First-principles data

DFT (PBEsol) run on RbKS5 in Cm, on the lattice of RbKSe5 finished: computed min. direct gap = 1.173 eV